First-principles data

| Crystal | System | Theory | Remark | Result |
|---|---|---|---|---|
| 4-atom Ru cluster on TiN(111) capped by 1 ML NH occupying the N sites of the following layer | most stable configuration found, no reaction with the surface | r2SCAN+rVV10 | this method missed its lab check; rests on an intact structure that is metastable against reacting with the surface; an idealized termination | binding energy per atom relative to isolated adatoms (positive = bound) 0.62 eV; energy required to detach a single atom from the cluster onto the bare surface as an isolated adatom 1.72 eV; formation energy per atom relative to the bulk metal 3.12 eV; average energy per atom needed to remove all atoms of the cluster from the surface to vacuum as free atoms 3.55 eV; dissociation energy into adsorbed 2-atom and 2-atom clusters 2.98 eV |
| Sn_2 on the (101) face of α-cristobalite SiO<sub>2</sub>, single silanol number 4.9 OH/nm² | most stable configuration found, no reaction with the surface | rev-vdW-DF2 | the same calculation in r2SCAN+rVV10 missed its lab check | binding energy per atom relative to isolated adatoms (positive = bound) 0.88 eV; energy required to detach a single atom from the cluster onto the bare surface as an isolated adatom 1.76 eV |
| cluster of 4 Au atoms on the bare monoclinic HfO<sub>2</sub>(-111) surface | most stable configuration found, no reaction with the surface | rev-vdW-DF2 | the same calculation in r2SCAN+rVV10 missed its lab check; the flat form isn't level | binding energy per atom relative to isolated adatoms (positive = bound) 1.20 eV; energy required to detach a single atom from the cluster onto the bare surface as an isolated adatom 2.05 eV; formation energy per atom relative to the bulk metal 1.03 eV; average energy per atom needed to remove all atoms of the cluster from the surface to vacuum as free atoms 2.34 eV; dissociation energy into adsorbed 2-atom and 2-atom clusters 0.41 eV |
| Ir_3 cluster on NH<sub>2</sub>/H-terminated Si(100)-(2×1) (one NH<sub>2</sub> and one H per dimer, all NH<sub>2</sub> on the same side of the dimer row) | energetically lowest form found, including reactive binding to the surface | rev-vdW-DF2 | the same calculation in r2SCAN+rVV10 missed its lab check; an atom lies within the surface; may include a change of the surface itself; it reacts with the surface, and a lower structure may well be missing | binding energy per atom relative to isolated adatoms (positive = bound) 0.53 eV |
| Sn_6 on single-layer MoS<sub>2</sub> | most stable configuration found, no reaction with the surface | HSE06+D3(BJ)//r2SCAN+rVV10 | the same calculation in r2SCAN+rVV10 missed its lab check | binding energy per atom relative to isolated adatoms (positive = bound) 1.50 eV; average energy per atom needed to remove all atoms of the cluster from the surface to vacuum as free atoms 2.86 eV; dissociation energy into adsorbed 4-atom and 2-atom clusters 2.18 eV |
| cluster of 5 Ag atoms on the clean Ta termination of θ-TaN(0001) | most stable configuration found, no reaction with the surface | GGA-PBEsol | the same calculation in r2SCAN+rVV10 missed its lab check | binding energy per atom relative to isolated adatoms (positive = bound) 0.09 eV; energy required to detach a single atom from the cluster onto the bare surface as an isolated adatom 0.13 eV; formation energy per atom relative to the bulk metal -0.40 eV; average energy per atom needed to remove all atoms of the cluster from the surface to vacuum as free atoms 3.49 eV; dissociation energy into adsorbed 3-atom and 2-atom clusters 0.22 eV |
| 4-atom Ni cluster on a single sheet of h-BN | most stable configuration found, no reaction with the surface | HSE06+D3(BJ)//r2SCAN+rVV10 | the same calculation in r2SCAN+rVV10 missed its lab check | binding energy per atom relative to isolated adatoms (positive = bound) 1.37 eV; average energy per atom needed to remove all atoms of the cluster from the surface to vacuum as free atoms 1.60 eV; dissociation energy into adsorbed 2-atom and 2-atom clusters 1.61 eV |
| a 5-atom In cluster on hydroxylated α-Al2O3(0001), with 15.3 bridging OH per nm² | lowest form found, unreacted with the surface | GGA-PBEsol | the same calculation in r2SCAN+rVV10 missed its lab check | binding energy per atom relative to isolated adatoms (positive = bound) 0.90 eV; energy required to detach a single atom from the cluster onto the bare surface as an isolated adatom 1.13 eV; average energy per atom needed to remove all atoms of the cluster from the surface to vacuum as free atoms 1.77 eV; dissociation energy into adsorbed 3-atom and 2-atom clusters 2.02 eV |